When Co$_{3}$Cu$_{4}$Ni (space group C2) ((100) in-plane biaxial strain of +0.5%) is calculated with MACE-MPA-0 (machine-learned potential), the energy relative to the unstrained cell is 0.606 meV/atom and the mean in-plane stress, positive in tension is 1.675 GPa.

When AlNa$_{3}$P$_{2}$ (space group C2/c) ((001) in-plane biaxial strain of -3%) is calculated with PET-OMat-S+D3(BJ) (machine-learned potential), the energy relative to the unstrained cell is 6.549 meV/atom and the mean in-plane stress, positive in tension is -1.761 GPa.

We ran PET-OMAD-S (machine-learned potential) on hcp Rh (space group P63/mmc) (+1% uniaxial strain along [0001]) and found that its energy relative to the unstrained cell is 1.331 meV/atom and its uniaxial stress, positive in tension is 3.217 GPa.

We ran DFT-PBEsol on C (space group Fd$\bar{3}$m) ((001) in-plane biaxial strain of +1.5%) and found that its energy relative to the unstrained cell is 8.943 meV/atom and its mean in-plane stress, positive in tension is 16.65 GPa.

We ran PET-OMat-S (machine-learned potential) on N$_{3}$Sc$_{2}$Y (space group I4/mmm) ((001) in-plane biaxial strain of +1.6%) and found that its energy relative to the unstrained cell is 7.201 meV/atom and its mean in-plane stress, positive in tension is 5.479 GPa.

We ran GFN1-xTB (tight binding) on OPb$_{6}$Te$_{5}$ (space group C2/m) ((001) in-plane biaxial strain of +2.4%) (remark: doubtful: it relaxed to a cell whose proportions differ from the given one's by over 8%) and found that its energy relative to the unstrained cell is 16.70 meV/atom and its mean in-plane stress, positive in tension is 4.055 GPa.

We ran PET-MAD-S 1.6 (machine-learned potential) on zincblende BP (space group F$\bar{4}$3m) ((001) in-plane biaxial strain of +2.4%) and found that its energy relative to the unstrained cell is 14.65 meV/atom and its mean in-plane stress, positive in tension is 8.198 GPa.

When EuPbSeTe (space group R3m) (+1.5% biaxial strain in the (0001) plane) is calculated with SevenNet-0 (machine-learned potential), the energy relative to the unstrained cell is 2.499 meV/atom and the mean in-plane stress, positive in tension is 0.822 GPa.

We ran SevenNet-l3i5 (machine-learned potential) on CdO$_{6}$Sn$_{2}$Zn (space group R3) ((10$\bar{1}$0) in-plane biaxial strain of +0.75%) and found that its energy relative to the unstrained cell is 0.769 meV/atom and its mean in-plane stress, positive in tension is 1.270 GPa.

When CuPt (space group P3m1) ((0001) in-plane biaxial strain of +0.75%) is calculated with MEAM (force field), the energy relative to the unstrained cell is 1.373 meV/atom and the mean in-plane stress, positive in tension is 2.127 GPa.

We ran rigid-ion Morse (force field) on Si2GeO6 (space group C222) (+1% biaxial strain in the (001) plane) and found that its energy relative to the unstrained cell is 1.208 meV/atom and its mean in-plane stress, positive in tension is 1.292 GPa.

We ran Stillinger-Weber (force field) on Cd$_{3}$Hg$_{2}$S$_{3}$Se$_{2}$ (space group R3m) ((0001) in-plane biaxial strain of -1%) and found that its energy relative to the unstrained cell is 1.935 meV/atom and its mean in-plane stress, positive in tension is -1.206 GPa.